* orthorhombic Ca3MgPd2 (Immm): r2SCAN meta-GGA second-order elastic constant C44 22.1 GPa, second-order elastic constant C55 20.5 GPa, second-order elastic constant C66 28.3 GPa
* tetragonal LaFeNiP2 (I-4m2): r2SCAN meta-GGA second-order elastic constant C11 224 GPa, second-order elastic constant C12 48.0 GPa, second-order elastic constant C13 81.6 GPa, second-order elastic constant C33 120 GPa, second-order elastic constant C44 57.6 GPa, second-order elastic constant C66 61.8 GPa
* orthorhombic MnAl2 (Cmmm): r2SCAN meta-GGA second-order elastic constant C44 80.6 GPa, second-order elastic constant C55 90.6 GPa, second-order elastic constant C66 78.5 GPa
* tetragonal GdNi2As2 (I4/mmm): r2SCAN meta-GGA second-order elastic constant C11 210 GPa, second-order elastic constant C12 63.3 GPa, second-order elastic constant C13 96.2 GPa, second-order elastic constant C33 174 GPa, second-order elastic constant C44 60.8 GPa, second-order elastic constant C66 22.2 GPa
* Zn2O(SO4) (C2/m): r2SCAN meta-GGA second-order elastic constant C46 16.4 GPa
* tetragonal TmZn12 (I4/mmm): r2SCAN meta-GGA second-order elastic constant C11 202 GPa, second-order elastic constant C12 38.3 GPa, second-order elastic constant C13 60.2 GPa, second-order elastic constant C33 153 GPa, second-order elastic constant C44 65.4 GPa, second-order elastic constant C66 51.7 GPa
* Eu7Cl2F12 (P-6): r2SCAN meta-GGA second-order elastic constant C11 119 GPa, second-order elastic constant C12 56.9 GPa, second-order elastic constant C13 48.7 GPa, second-order elastic constant C33 109 GPa, second-order elastic constant C44 32.0 GPa
* orthorhombic GaSnO(BO3) (Pnma): r2SCAN meta-GGA second-order elastic constant C44 72.4 GPa, second-order elastic constant C55 75.8 GPa, second-order elastic constant C66 66.4 GPa
* monoclinic Ti2Pt3Zn (C2/m): r2SCAN meta-GGA second-order elastic constant C46 22.8 GPa
* tetragonal La2MgRh4Si3 (P-4m2): r2SCAN meta-GGA second-order elastic constant C11 166 GPa, second-order elastic constant C12 136 GPa, second-order elastic constant C13 113 GPa, second-order elastic constant C33 170 GPa, second-order elastic constant C44 53.8 GPa, second-order elastic constant C66 49.9 GPa
* monoclinic BaB4O6F2 (Cc): r2SCAN meta-GGA second-order elastic constant C11 143 GPa, second-order elastic constant C12 16.4 GPa, second-order elastic constant C13 18.6 GPa, second-order elastic constant C22 151 GPa, second-order elastic constant C23 21.2 GPa, second-order elastic constant C33 31.5 GPa
* tetragonal Ba4SnTe5 (I4): r2SCAN+rVV10 second-order elastic constant C16 -12.5 GPa
* orthorhombic AgIn2SbTe2 (Cmc2_1): r2SCAN+rVV10 second-order elastic constant C11 60.6 GPa, second-order elastic constant C12 32.7 GPa, second-order elastic constant C13 25.1 GPa, second-order elastic constant C22 59.8 GPa, second-order elastic constant C23 25.6 GPa, second-order elastic constant C33 70.5 GPa
* monoclinic YCuF5 (C2/c): r2SCAN meta-GGA second-order elastic constant C11 206 GPa, second-order elastic constant C12 31.8 GPa, second-order elastic constant C13 65.8 GPa, second-order elastic constant C22 105 GPa, second-order elastic constant C23 70.2 GPa, second-order elastic constant C33 143 GPa
* trigonal RhSF (P3m1): r2SCAN+rVV10 second-order elastic constant C11 195 GPa, second-order elastic constant C12 58.1 GPa, second-order elastic constant C13 29.0 GPa, second-order elastic constant C33 45.2 GPa, second-order elastic constant C44 20.6 GPa, second-order elastic constant C14 -13.2 GPa
* monoclinic Zn2MoO4(SeO3) (P2_1): r2SCAN meta-GGA second-order elastic constant C44 27.0 GPa, second-order elastic constant C55 18.9 GPa, second-order elastic constant C66 27.5 GPa, second-order elastic constant C15 1.3 GPa, second-order elastic constant C25 3.1 GPa, second-order elastic constant C35 9.3 GPa
* RhPt2Sn4 (C2/m): r2SCAN meta-GGA second-order elastic constant C44 36.9 GPa, second-order elastic constant C55 47.8 GPa, second-order elastic constant C66 57.8 GPa, second-order elastic constant C15 -18.0 GPa, second-order elastic constant C25 15.1 GPa, second-order elastic constant C35 11.8 GPa
* trigonal Ba2Cu2AlF11 (P3_2): r2SCAN meta-GGA second-order elastic constant C11 104 GPa, second-order elastic constant C12 47.6 GPa, second-order elastic constant C13 46.9 GPa, second-order elastic constant C33 77.4 GPa, second-order elastic constant C44 27.1 GPa, second-order elastic constant C14 -2.2 GPa
* Sc6CO5 (C2/m): r2SCAN meta-GGA second-order elastic constant C44 137 GPa, second-order elastic constant C55 138 GPa, second-order elastic constant C66 124 GPa, second-order elastic constant C15 -17.7 GPa, second-order elastic constant C25 16.2 GPa, second-order elastic constant C35 0.9 GPa
* monoclinic Pt2IrSe6 (C2/m): r2SCAN+rVV10 second-order elastic constant C11 65.5 GPa, second-order elastic constant C12 36.0 GPa, second-order elastic constant C13 57.5 GPa, second-order elastic constant C22 142 GPa, second-order elastic constant C23 46.1 GPa, second-order elastic constant C33 66.5 GPa
* orthorhombic Sc3RuGaAl2Ge2 (Amm2): r2SCAN meta-GGA second-order elastic constant C11 208 GPa, second-order elastic constant C12 74.0 GPa, second-order elastic constant C13 79.1 GPa, second-order elastic constant C22 197 GPa, second-order elastic constant C23 49.9 GPa, second-order elastic constant C33 192 GPa
* triclinic Sr3RuO6 (P1): r2SCAN meta-GGA second-order elastic constant C24 -2.8 GPa, second-order elastic constant C25 1.1 GPa, second-order elastic constant C26 2.5 GPa, second-order elastic constant C34 -8.8 GPa, second-order elastic constant C35 3.7 GPa, second-order elastic constant C36 1.1 GPa
* Cs3Pb2(CO3)3I (C2/m): r2SCAN meta-GGA second-order elastic constant C11 19.0 GPa, second-order elastic constant C12 13.7 GPa, second-order elastic constant C13 9.2 GPa, second-order elastic constant C22 51.3 GPa, second-order elastic constant C23 11.5 GPa, second-order elastic constant C33 31.4 GPa
* tetragonal La5PS4 (I4/mmm): r2SCAN+rVV10 second-order elastic constant C11 144 GPa, second-order elastic constant C12 86.2 GPa, second-order elastic constant C13 26.3 GPa, second-order elastic constant C33 205 GPa, second-order elastic constant C44 27.1 GPa, second-order elastic constant C66 90.5 GPa